Calculated properties

[LAK] Al1 In1 N10 Sc8 in #10 (remark: doubtful: it includes the strain energy of another functional's geometry): mixing energy relative to Sc4InN5 and Sc4AlN5 in the R-3m structure = 14.56 meV per atom